Calculations on TaH₂* + H* → TaH* + H₂* on the N-terminated ε-TaN(101̄1) surface with rev-vdW-DF2 (remark: this method missed its lab check; freeing the products takes more than this barrier; an earlier saddle may be higher; a reactant or product has no intact minimum) yield an E_act vs. separately adsorbed reactants of 1.53 eV.
With rev-vdW-DF2, we obtain for the elementary step cyclo[C(C(CH₂)₂)CCHC(CH₃)CHCH]* + O* -> cyclo[C(C(CH)(CH₂))CCHC(CH₃)CHCH]* + OH* on the Ru(101̄5) surface (remark: this method missed its lab check) an E_act vs. separately adsorbed reactants of 1.39 eV.